cubic InN, +3% (111) biaxial strain by GFN1-xTB (tight binding) → lowest ω_opt(Γ) (< 0 if imaginary) 403.3 cm-1
L21 AgAuZn2, biaxially strained by +2.4% in the (001) plane, cell otherwise fixed by SevenNet-l3i5 (machine-learned potential) → lowest ω_opt(Γ) (< 0 if imaginary) 66.89 cm-1
As3Sb (Pm), at 1 GPa by DFT-LDA → lowest ω_opt(Γ) (< 0 if imaginary) 64.50 cm-1
titanium tin oxide (TiSnO4) (Cmmm), in the GeSnO4 lattice by rigid-ion Morse (force field) → lowest ω_opt(Γ) (< 0 if imaginary) 169.7 cm-1
rhombohedral LaAlO3 (R-3c), +2.25% uniaxial strain along [11-20] by GGA-PBEsol → lowest ω_opt(Γ) (< 0 if imaginary) 62.63 cm-1
Lu2AlN3 (P-3m1), at 3 GPa by SevenNet-l3i5 (machine-learned potential) → lowest ω_opt(Γ) (< 0 if imaginary) 93.70 cm-1
magnesium boride (MgB2) (P6/mmm), in the AlB2 lattice by MACE-MPA-0 (machine-learned potential) → lowest ω_opt(Γ) (< 0 if imaginary) 422.9 cm-1
ordered W0.75Mo0.25S2 (P-6m2), ε = +1% along [1-100], all other strain components zero by CHGNet 0.3.0+D3(BJ) (machine-learned potential) → lowest ω_opt(Γ) (< 0 if imaginary) 10.61 cm-1
platinum nickel silicide (PtNiSi4) (R-3m) by PET-OMat-S (machine-learned potential) → lowest ω_opt(Γ) (< 0 if imaginary) 55.01 cm-1
cubic perovskite O3PbTi, Pmmm initial structure by GGA-PBEsol → lowest ω_opt(Γ) (< 0 if imaginary) -149.7 cm-1, one-third of the trace of the high-frequency dielectric tensor 8.644; vs experimental value: O3PbTi (P4mm): electronic permittivity = 7 (300 K)
WMoN3F3 (Cm) by PET-OMat-S (machine-learned potential) → lowest ω_opt(Γ) (< 0 if imaginary) 51.27 cm-1
gallium sulfide (GaS), sheet, in the GaSe lattice by PET-OMAD-S (machine-learned potential) → lowest ω_opt(Γ) (< 0 if imaginary) 68.53 cm-1
beryllium zinc telluride (BeZn3Te4) (P3m1) by GGA-PBEsol → lowest ω_opt(Γ) (< 0 if imaginary) 33.76 cm-1
tetrataenite (FeNi), +1% (001) biaxial strain by EAM (force field) → lowest ω_opt(Γ) (< 0 if imaginary) 387.5 cm-1
AsCdGeN (P3m1), in the CdGeNSb lattice by GGA-PBE → lowest ω_opt(Γ) (< 0 if imaginary) 69.21 cm-1
AgCu2Bi (F-43m) by GGA-PBEsol → lowest ω_opt(Γ) (< 0 if imaginary) 57.48 cm-1
In2NP (P-4m2) by PBEsol+D3(BJ)-ATM → lowest ω_opt(Γ) (< 0 if imaginary) 83.41 cm-1
Nb3Co (Pm-3n) by PET-OMat-S (machine-learned potential) → lowest ω_opt(Γ) (< 0 if imaginary) 120.5 cm-1
GeIn2O6Zn (I4/m) by MACE-MPA-0 (machine-learned potential) → lowest ω_opt(Γ) (< 0 if imaginary) -274.7 cm-1
Au4InAgSn6 intermetallic (P3m1) by PET-OMat-S (machine-learned potential) → lowest ω_opt(Γ) (< 0 if imaginary) 21.88 cm-1
ordered HfS0.5Se1.5, sheet by CHGNet 0.3.0 (machine-learned potential) → lowest ω_opt(Γ) (< 0 if imaginary) 18.37 cm-1
vanadium ruthenium iridium oxide (VRu2IrO8) (Cmm2) by PET-OMat-S (machine-learned potential) → lowest ω_opt(Γ) (< 0 if imaginary) 180.5 cm-1
InSb, sheet by PET-MAD-S 1.6 (machine-learned potential) → lowest ω_opt(Γ) (< 0 if imaginary) 26.88 cm-1
Co3Ni2Si10 (I4/mmm) by PET-OMat-S (machine-learned potential) → lowest ω_opt(Γ) (< 0 if imaginary) 85.13 cm-1
lanthanum scandium indium oxide (La2ScInO6) (P4/mmm) by MACE-MPA-0 (machine-learned potential) → lowest ω_opt(Γ) (< 0 if imaginary) -260.4 cm-1
cesium cadmium lead chloride (Cs2CdPbCl6) (Fm-3m) by PET-MAD-S 1.6 (machine-learned potential) → lowest ω_opt(Γ) (< 0 if imaginary) -48.41 cm-1
tantalum carbide (TaC) (P6_3mc) by PET-OMAD-S (machine-learned potential) → lowest ω_opt(Γ) (< 0 if imaginary) 47.83 cm-1
ordered In0.5Ga0.5N (P-4m2), biaxially strained by +1% in the (001) plane, cell otherwise fixed by DFT-LDA → lowest ω_opt(Γ) (< 0 if imaginary) 147.3 cm-1
indium aluminum carbide (InAlC) (F-43m) by GGA-PBEsol → lowest ω_opt(Γ) (< 0 if imaginary) -86.59 cm-1
aluminum yttrium lutetium oxide (Al2YLuO6) (Pm) by MACE-MPA-0 (machine-learned potential) → lowest ω_opt(Γ) (< 0 if imaginary) 77.79 cm-1
titanium niobium nitride (Ti3NbN4) (Pm-3m) by vdW-DF-C09 → lowest ω_opt(Γ) (< 0 if imaginary) 203.7 cm-1
Ba2PCl (R-3m), -1.5% biaxial strain in the (10-10) plane by GGA-PBEsol → lowest ω_opt(Γ) (< 0 if imaginary) 75.94 cm-1